First-principles data

Calculations on Ga at the fcc Cu Σ13 (320)[001] symmetric tilt boundary (solute coverage of one atom per 0.69 nm²) with PBEsol (remark: only its sign in r2SCAN was checked against measurements) yield a ΔW_sep per solute atom (Rice-Wang), solute at the most stable site of either fracture surface, negative for embrittlement of -0.29 eV.
Calculations on molybdenum at the coincidence-lattice interface of rhodium (111) with the nitrogen-terminated (111) face of TiN (one impurity atom per 1.00 nm², near-coincidence match of 16:13 surface cells, in-plane rotation 13.9°, misfit accommodated by straining TiN -0.4% and -0.4%) with PBEsol (remark: the same calculation in r2SCAN missed its lab check; an idealized interface, with no sites tried inside the TiN) yield a Rice-Wang change in work of separation per solute atom, solute on the TiN fracture surface (negative if embrittling) of 0.42 eV.
Calculations on Ag segregant at the Σ3 (111)[1-10] STGB in bcc W (solute coverage of one atom per 0.70 nm²) with RPBE (remark: only its sign in r2SCAN was checked against measurements) yield a ΔW_sep per solute atom (Rice-Wang), solute at the most stable site of either fracture surface, negative for embrittlement of -1.66 eV.
With r²SCAN, we obtain for Cu in place of Si at the coincident-lattice interface between the Si-terminated (111) face of NiSi2 and the N-terminated (111) face of TiN (one impurity atom per 0.88 nm², near-coincidence match of 7:12 surface cells, in-plane rotation 10.9°, misfit accommodated by straining TiN -2.8% and -2.8%) (remark: this method missed its lab check; an idealized interface, with no sites tried inside the TiN; the conductor would break within itself first; the fracture surfaces are metastable) a Rice-Wang change in work of separation per solute atom, solute on the NiSi2 fracture surface (negative if embrittling) of -0.53 eV and a solute-induced change in the work of separation per unit area, with the solute left on the NiSi2 fracture surface of -0.10 J m⁻².
With PBEsol, we obtain for P at the Σ11 (113)[1-10] symmetric tilt grain boundary in bcc Mo (one solute atom per 0.99 nm²) (remark: only its sign in r2SCAN was checked against measurements) a ΔW_sep per solute atom (Rice-Wang), solute at the most stable site of either fracture surface, negative for embrittlement of -0.68 eV.
With RPBE, we obtain for TiSi2 (Strukturbericht C54), (113) twin boundary, Co on Si site (one solute per 0.72 nm² of boundary, lattice parameters ordered a < b < c) (remark: not checked against measurements; the fracture surfaces are metastable; a lower, rearranged form isn't counted; may depend strongly on the coverage) a ΔW_sep per solute atom (Rice-Wang), solute at the most stable site of either fracture surface, negative for embrittlement of 0.68 eV.
Calculations on Al at the coincidence interface of Ir(111) with N-terminated WC-type TaN(0001) (one solute atom per 1.02 nm², matched at 16:13 surface cells, rotated by 13.9°, TaN strained by 2.7% and 2.7%) with r²SCAN (remark: this method missed its lab check; an idealized interface, with no sites tried inside the TaN; the fracture surfaces are metastable) yield a Rice-Wang change in cleavage work per impurity atom (negative when embrittling), impurity left on the Ir side of the cleaved interface of 0.25 eV and a change in ideal work of separation per area, solute remaining on the Ir surface of 0.04 J m⁻².
With r²SCAN, we obtain for Cu-for-Si substitution at the fluorite NiSi2 Σ3 (111)[1-10] STGB (solute coverage of one atom per 0.88 nm²) (remark: not checked against measurements) a ΔW_sep per solute atom (Rice-Wang), solute at the most stable site of either fracture surface, negative for embrittlement of -1.40 eV, a change in the Griffith work of interfacial separation due to the solute (most stable site on either fracture surface) of -0.26 J m⁻² and a solute segregation energy to the free surface of NiSi2, substitutional bulk reference, most favourable site on either fracture surface (negative favours segregation) of 0.16 eV.
With r²SCAN, we obtain for C at the coincidence interface of Mo(110) with β-Si3N4(0001) (one solute atom per 1.05 nm², matched at 15:2 surface cells, rotated by 19.5°, Si3N4 strained by 3.6% and 1.5%) (remark: this method missed its lab check; an idealized interface, with no sites tried inside the Si3N4; a lower structure may exist; the fracture surfaces are metastable; the parted face has a broken bond, near which the guest sits; includes a transfer of charge that parted faces wouldn't have) a Rice-Wang change in work of separation per solute atom, solute on the Si3N4 fracture surface (negative if embrittling) of 0.60 eV and a solute-induced change in the work of separation per unit area, with the solute left on the Si3N4 fracture surface of 0.09 J m⁻².
Calculations on Ru substituting for Si at the coincidence interface of C54 TiSi2(001) with Ru(0001) (0.79 nm² of interface per impurity atom, 1:3 surface cell coincidence, in-plane misorientation 29.9°, Ru slab strained by 2% and 1.4%, a axis shortest and c axis longest) with PBEsol (remark: the same calculation in r2SCAN missed its lab check; an idealized interface, with no sites tried inside the Ru; the conductor would break within itself first) yield a Rice-Wang change in cleavage work per impurity atom (negative when embrittling), impurity left on the Ru side of the cleaved interface of 1.82 eV.
With r²SCAN, we obtain for B_i at the (211) twin in C11b MoSi2 (solute coverage of one atom per 0.85 nm²) (remark: not checked against measurements) a ΔW_sep per solute atom (Rice-Wang), as-cleaved solute site, negative for embrittlement of -0.02 eV, a ΔW_sep per unit area, no solute redistribution after cleavage of 0.00 J m⁻² and an interstitial free-surface segregation energy relative to bulk MoSi2, solute left where the cleavage places it (negative when bound) of -1.23 eV.
With PBEsol, we obtain for Sn at the Σ5 (001) twist grain boundary in fcc Ir (one solute atom per 0.74 nm²) (remark: only its sign in r2SCAN was checked against measurements) a ΔW_sep per solute atom (Rice-Wang), as-cleaved solute site, negative for embrittlement of -1.64 eV.
Calculations on Mo at the Ir(111)/α-quartz SiO2(0001) coincidence interface with O-terminated SiO2 (one impurity atom per 0.83 nm², near-coincidence match of 13:4 surface cells, in-plane rotation 13.9°, misfit accommodated by straining SiO2 -0.4% and -0.4%) with RPBE (remark: the same calculation in r2SCAN missed its lab check; an idealized interface, with no sites tried inside the SiO2; the partner has distorted; the fracture surfaces are metastable; the bare oxygen-rich face may have a lower form) yield a Rice-Wang change in cleavage work per impurity atom (negative when embrittling), impurity left on the Ir side of the cleaved interface of 0.76 eV.
Calculations on Ti impurity at a Σ19 [1-10](331) symmetric tilt GB in fcc Al (solute coverage of one atom per 0.87 nm²) with RPBE (remark: only its sign in r2SCAN was checked against measurements; may depend on the cell's size) yield a ΔW_sep per solute atom (Rice-Wang), solute at the most stable site of either fracture surface, negative for embrittlement of 0.01 eV.
With r²SCAN, we obtain for Zn substituting for Al at the coincidence interface of Al-terminated θ-CuAl2(001) with TiN(001) (one impurity atom per 0.72 nm², near-coincidence match of 1:4 surface cells, in-plane rotation 0°, misfit accommodated by straining TiN 0.3% and 0.3%) (remark: this method missed its lab check; an idealized interface, with no sites tried inside the TiN) a Rice-Wang change in work of separation per solute atom, solute on the CuAl2 fracture surface (negative if embrittling) of -0.22 eV and a solute-induced change in the work of separation per unit area, with the solute left on the CuAl2 fracture surface of -0.05 J m⁻².
With rev-vdW-DF2, we obtain for W at the coincidence interface between Mo(110) and bilayer graphene (1 solute per 1.12 nm², 16:22 surface-cell coincidence, twist 6.2°, graphene strain -0.1% and -2.6%) (remark: the same calculation in r2SCAN missed its lab check; an idealized interface, with no sites tried inside the graphene) a Rice-Wang change in cleavage work per impurity atom (negative when embrittling), impurity left on the Mo side of the cleaved interface of 0.01 eV.
Calculations on interstitial Cu at the Σ3 (112)[1-10] symmetric tilt grain boundary in rock-salt TiN (solute coverage of one atom per 0.88 nm²) with PBEsol (remark: not checked against measurements) yield a ΔW_sep per solute atom (Rice-Wang), solute at the most stable site of either fracture surface, negative for embrittlement of -0.85 eV.
Calculations on the Ru(0001)/β-Si3N4(0001) CSL heterointerface containing Pt (one impurity atom per 1.58 nm², near-coincidence match of 25:3 surface cells, in-plane rotation 30°, misfit accommodated by straining Si3N4 2.6% and 2.6%) with RPBE (remark: the same calculation in r2SCAN missed its lab check; an idealized interface, with no sites tried inside the Si3N4; the fracture surfaces are metastable; includes a transfer of charge that parted faces wouldn't have) yield a Rice-Wang change in work of separation per solute atom, solute on the Si3N4 fracture surface (negative if embrittling) of 1.44 eV.
Calculations on Y at the Σ7 (21-30)[0001] symmetric tilt grain boundary in hcp Ru (one solute atom per 0.61 nm²) with r²SCAN (remark: only its sign was checked against measurements; the host has moments that may be an artifact) yield a ΔW_sep per solute atom (Rice-Wang), as-cleaved solute site, negative for embrittlement of -0.52 eV and a ΔW_sep per unit area, no solute redistribution after cleavage of -0.14 J m⁻².
Calculations on Ga at the coincidence interface of Cu(111) with N-terminated WC-type TaN(0001) (one solute atom per 0.66 nm², matched at 4:3 surface cells, rotated by 30°, TaN strained by -0.6% and -0.6%) with r²SCAN (remark: this method missed its lab check; an idealized interface, with no sites tried inside the TaN; the fracture surfaces are metastable) yield a Rice-Wang change in cleavage work per impurity atom (negative when embrittling), impurity left on the Cu side of the cleaved interface of -0.44 eV and a change in ideal work of separation per area, solute remaining on the Cu surface of -0.11 J m⁻².
Calculations on θ-CuAl2(001)/WC-type TaN(0001) coincidence interface with Al and N terminations respectively, Si on an Al site (one impurity atom per 1.08 nm², near-coincidence match of 3:15 surface cells, in-plane rotation 15°, misfit accommodated by straining TaN 0.1% and -3.7%) with RPBE (remark: the same calculation in r2SCAN missed its lab check; an idealized interface, with no sites tried inside the TaN; may depend strongly on the coverage; the conductor would break within itself first; the fracture surfaces are metastable) yield a Rice-Wang change in work of separation per solute atom, solute on the CuAl2 fracture surface (negative if embrittling) of -0.20 eV.
Calculations on Y at the coincidence heterointerface formed by Ta-terminated trigonal Ta2N(0001) and Cu(111) (one impurity atom per 0.72 nm², near-coincidence match of 13:9 surface cells, in-plane rotation 13.9°, misfit accommodated by straining Ta2N -1.2% and -1.2%) with r²SCAN (remark: this method missed its lab check; an idealized interface, with no sites tried inside the Ta2N; the conductor would break within itself first) yield a Rice-Wang change in cleavage work per impurity atom (negative when embrittling), impurity left on the Cu side of the cleaved interface of -1.40 eV and a change in ideal work of separation per area, solute remaining on the Cu surface of -0.31 J m⁻².
Calculations on substitutional Cu on the Co sublattice at the B20 CoSi(001)/Ta-terminated WC-type TaN(0001) coincidence interface (one impurity atom per 1.54 nm², near-coincidence match of 8:21 surface cells, in-plane rotation 0°, misfit accommodated by straining TaN -0.5% and -1.5%) with PBEsol (remark: the same calculation in r2SCAN missed its lab check; an idealized interface, with no sites tried inside the TaN; the interface was relaxed in a higher electronic state; the conductor would break within itself first) yield a Rice-Wang change in work of separation per solute atom, solute on the TaN fracture surface (negative if embrittling) of 0.82 eV.
Calculations on Ge on the Cu site at the (112)[1-10] symmetric tilt grain boundary in θ-CuAl2 (solute coverage of one atom per 0.83 nm²) with r²SCAN (remark: not checked against measurements; a lower, rearranged form isn't counted; the fracture surfaces are metastable) yield a ΔW_sep per solute atom (Rice-Wang), solute at the most stable site of either fracture surface, negative for embrittlement of -1.23 eV, a change in the Griffith work of interfacial separation due to the solute (most stable site on either fracture surface) of -0.24 J m⁻² and a solute segregation energy to the free surface of CuAl2, substitutional bulk reference, most favourable site on either fracture surface (negative favours segregation) of -1.27 eV.
With r²SCAN, we obtain for Mg on Si sites at the (211) twin boundary in C11b WSi2 (solute coverage of one atom per 0.85 nm²) (remark: not checked against measurements) a ΔW_sep per solute atom (Rice-Wang), as-cleaved solute site, negative for embrittlement of 0.83 eV, a ΔW_sep per unit area, no solute redistribution after cleavage of 0.16 J m⁻² and a surface binding energy of the solute with respect to a substitutional site in bulk WSi2, solute left in place on cleavage, negative for binding of -0.37 eV.
With r²SCAN, we obtain for C interstitial at the Σ3 (111)[1-10] symmetric tilt grain boundary in CsCl-type NiAl (solute coverage of one atom per 0.57 nm²) (remark: not checked against measurements; the fracture surfaces are metastable) a ΔW_sep per solute atom (Rice-Wang), as-cleaved solute site, negative for embrittlement of -0.23 eV, a ΔW_sep per unit area, no solute redistribution after cleavage of -0.06 J m⁻² and an interstitial free-surface segregation energy relative to bulk NiAl, solute left where the cleavage places it (negative when bound) of -1.55 eV.
Calculations on tetragonal MoSi2(110)/β-Si3N4(0001) coincidence interface with Al substituting for Si (one impurity atom per 0.53 nm², near-coincidence match of 3:1 surface cells, in-plane rotation 29.9°, misfit accommodated by straining Si3N4 3.1% and 2.8%) with RPBE (remark: the same calculation in r2SCAN missed its lab check; an idealized interface, with no sites tried inside the Si3N4; the fracture surfaces are metastable; holds only for this coverage, as the guest rebuilds the face; includes a transfer of charge that parted faces wouldn't have) yield a Rice-Wang change in work of separation per solute atom, solute on the Si3N4 fracture surface (negative if embrittling) of -0.51 eV.
Calculations on Zn at the Σ3 (112)[1-10] symmetric tilt grain boundary in fcc Rh (one solute atom per 0.71 nm²) with PBEsol (remark: only its sign in r2SCAN was checked against measurements) yield a ΔW_sep per solute atom (Rice-Wang), as-cleaved solute site, negative for embrittlement of -0.49 eV.
With RPBE, we obtain for Cl substituting for Si at the coincidence interface of tetragonal MoSi2(110) with bcc Ta(110) (1.06 nm² of interface per solute atom, supercell with 3:7 surface cells, rotation angle 24.7°, in-plane strains in Ta of 1.4% and -3.1%) (remark: the same calculation in r2SCAN missed its lab check; an idealized interface, with no sites tried inside the Ta; the conductor would break within itself first) a Rice-Wang change in work of separation per solute atom, solute on the MoSi2 fracture surface (negative if embrittling) of -3.59 eV.
With RPBE, we obtain for Nb at the coincidence boundary between Ru (0001) and WC-prototype TaN (0001) terminated by Ta (one impurity atom per 1.01 nm², near-coincidence match of 16:13 surface cells, in-plane rotation 13.9°, misfit accommodated by straining TaN 2.2% and 2.2%) (remark: the same calculation in r2SCAN missed its lab check; an idealized interface, with no sites tried inside the TaN; the conductor would break within itself first) a Rice-Wang change in cleavage work per impurity atom (negative when embrittling), impurity left on the Ru side of the cleaved interface of -0.25 eV.
Calculations on Cu-for-Si substitution at the CSL interface of tetragonal MoSi2(110) and WC-type TaN(0001) (Ta-terminated) (one impurity atom per 0.71 nm², near-coincidence match of 4:9 surface cells, in-plane rotation 0.1°, misfit accommodated by straining TaN 2.8% and 2.5%) with RPBE (remark: the same calculation in r2SCAN missed its lab check; an idealized interface, with no sites tried inside the TaN; the conductor would break within itself first) yield a Rice-Wang change in work of separation per solute atom, solute on the TaN fracture surface (negative if embrittling) of 0.37 eV.
Calculations on Ga at the coincidence interface of Cu(111) with O-terminated α-quartz SiO2(0001) (one solute atom per 0.66 nm², matched at 4:1 surface cells, rotated by 0°, SiO2 strained by 2.8% and 2.8%) with RPBE (remark: the same calculation in r2SCAN missed its lab check; an idealized interface, with no sites tried inside the SiO2; the conductor would break within itself first; the bare oxygen-rich face may have a lower form) yield a Rice-Wang change in cleavage work per impurity atom (negative when embrittling), impurity left on the Cu side of the cleaved interface of 0.09 eV.